First-principles data

amorphous Si3N4 with surface densities of 4.3 NH2 and 4.3 NH per nm², reaction N-H* + Ru(EtCp)2 → N-Ru(EtCp)* + EtCpH (Ru(EtCp)2 = bis(ethylcyclopentadienyl)ruthenium) at a full inhibitor layer of benzotriazole (bound by benzotriazole + NH2* → C6H4N3* + NH3; 3.4 per nm²), less one molecule per cell,, 1.16 nm² supercell
functional: rev-vdW-DF2//r2SCAN+rVV10
remark: not checked against measurements; its edge-sharing tetrahedra may be unusually reactive; one patch of a glass that a learned potential made; the slab has a lower form
transition-state energy (relative to the separated reactants): 2.00 eV
activation barrier (from the adsorbed state): 2.94 eV
shift of the transition-state energy by the inhibitor (inhibited less uninhibited surface, each at its best site): 0.38 eV
reaction energy (from the separated reactants to the adsorbed products): 1.14 eV
reaction energy (from the separated reactants to the separated products): 1.93 eV

aqueous half-reaction [VO2Cl2(OH)]²⁻ + H⁺ + e⁻ ⇌ [VOCl2(OH)2]²⁻
functional: ωB97M-V/SMD//B3LYP-D4 with 12 explicit outer waters
remark: the method's mean absolute error on like measurements is 0.19 V
standard reduction potential vs SHE: 1.11 V

methylated amorphous SiO2 (a model of SiOCH), with 2.8 Si-CH3 and 1.4 OH per nm², reaction Mo(PhEt)2 → Mo(PhEt)* + PhEt (Mo(PhEt)2 = bis(ethylbenzene)molybdenum), 1.45 nm² cell
functional: r2SCAN+rVV10
remark: this method missed its lab check on barriers; a higher saddle may lie on the way; a lower path may exist; an approximate top, which may be no true saddle; one patch of a glass that a learned potential made; the saddle covers only part of the step; the saddle may be that of another motion; the slab may have a lower form
activation barrier (from the adsorbed state): 2.41 eV
transition-state energy (relative to the separated reactants): 1.51 eV

wurtzite-type GaN with scandium substituted on 12.5% of the cation sites, relaxed lattice parameters and positions (zero stress), one Ga42Sc6N48 SQS, no configurational averaging
functional: r2SCAN+rVV10
effective coordination number of Ga: 4.0
mean bond length of Ga: 1.950 Å
effective coordination number of Sc: 4.0
mean bond length of Sc: 2.065 Å
effective coordination number of N: 4.0
mean bond length of N: 1.961 Å

wurtzite AlN with Mg on 8.33% of the cation sites and Zr on 8.33% of the cation sites, (0001) film at -3% biaxial strain, one quasi-random Al40Mg4Zr4N48 cell, single domain
functional: r²SCAN
remark: the same calculation in r2SCAN+rVV10 missed its lab check
piezoelectric constant d33,f of a clamped film (along its normal): 3.25 pm/V

the reaction PH* → H* + P* on Mo/N-terminated β-Mo2N(001)
functional: harmonic transition-state theory on optB88-vdW//rev-vdW-DF2
remark: the same calculation in rev-vdW-DF2 missed its lab check on barriers; the program warned about an electronic state; the saddle is mainly another motion than the bond's breaking
log10 of the forward rate constant in s⁻¹ (200 °C): 10.1
log10 of the forward rate constant in s⁻¹ (300 °C): 10.6
log10 of the forward rate constant in s⁻¹ (400 °C): 11.0

AlIr (Pm-3m), W at the Al position
functional: r²SCAN
relaxation volume (216-site supercell): 7.8 Å³
distance from the defect atom to the nearest Ir atom: 2.61 Å
Bader charge of the W defect atom: 1.23 e

Si dangling bond (backed by two Si and one O) with P in place of the Si near the interface of Al2O3 on Si(001), interface 1 (Al2O3 on the upper Si(001) face), 0.6 Å into the Si
functional: HSE06
remark: one site in one model; shallow levels aren't counted; the defect moves or rebonds away from this site
stable charge with the Fermi level at the VBM of Si: 0.00 e
stable charge with the Fermi level at the CBM of Si: -2 e

GaAl7N8 (Cm), interstitial W, an ordered alloy
functional: DD-RSH-CAM
remark: a lower state may be missing; spin-orbit coupling matters here, and is left out; less sure for a partly filled d or f shell; an unsure finite-size correction; this method missed its lab check
transition level above valence band (+6/+5): 0.33 eV
transition level below conduction band (+6/+5): 5.66 eV

AlN in the flat-layer P6_3/mmc-type hexagonal structure (planarity imposed), with Zn on 8.33% and Ti on 8.33% of cation sites, relaxed lattice parameters and positions (zero stress), one Al40Zn4Ti4N48 SQS, no configurational averaging
functional: r²SCAN
remark: not checked against measurements
lattice constant a: 3.316 Å
lattice constant c: 4.208 Å

Cl⁻ formation from gaseous Ta(CF3)Cl4 by electron-induced ion-pair dissociation, leaving a rearranged Ta(CF3)Cl3⁺ fragment
functional: r2SCAN-D4//ωB97X-D3(BJ)
remark: not checked against measurements
thermochemical threshold energy at 0 K: 6.97 eV

gas-phase reaction Al2(CH3)4Cl2 → 2 Al(CH3)2Cl
functional: r2SCAN-D4//PBE0-D3(BJ)
remark: not checked against measurements
dissociation enthalpy at 298 K: 130.7 kJ/mol

RhTaGe (Pnma), r2SCAN-relaxed structure, b < a < c
functional: PBEsol
ballistic conductance per area (across the (111) plane): 0.136 ×10¹⁵ S/m²

Ge–H bond scission by OH⁻(aq) in the GeH(GeH3)2-H cluster model of germanium, direct mechanism with no adduct intermediate, 3 additional explicit waters, etchant concentration 1 mol/L
functional: ωB97M-V/SMD//B3LYP-D4
remark: this method missed its lab check; rough, as its top isn't a saddle; ωB97M-V's barriers for Ge and SiGe are far above those from measured etch rates
Gibbs energy barrier at 25 °C (largest rise from the reactants or any minimum reached first): 121.4 kJ/mol
log10 of the Eyring rate per bond in s⁻¹ (25 °C, 1 mol/L of etchant): -8.5
log10 of the second-order Eyring rate constant per bond in L mol⁻¹ s⁻¹ (25 °C, dilute limit): -8.5

single N-for-O substitution in a low-density model of amorphous InGaZnO4 at 4.75 g/cm³, O site, original bond lengths 1.83 Å (Ga), 2.10 Å (In), 2.21 Å (In), Fermi energy at the CBM, relative to ½N2 and ½O2
functional: DD-PBE0
remark: a learned potential made the glass; not checked against measurements, and a related check on crystals missed; one site in one model
formation energy (charge +1): 7.11 eV
formation energy (charge -1): 3.51 eV

a-ZrO2/a-Al2O3 stack, O atom (bonded to 4 Zr at 2.08 to 2.73 Å; 1.8 Å into the amorphous ZrO2 from the interface) in a stack
functional: r2SCAN ΔSCF on HSE06 geometries
remark: atoms' shifts narrowly missed their lab check; one small model of the interface
core-level O 1s binding-energy shift (relative to the mean line inside the amorphous ZrO2): -0.55 eV